Computed values

crystal	symmetry	system	functional	remark	density of states within about 0.4 eV of the Fermi level [states/eV per atom]
hexagonal Na<sub>5</sub>LiSe<sub>6</sub>	P-62m	under 1.5 GPa	SCAN	doubtful: the k-mesh, or the interpolation on it, may be too coarse	0.198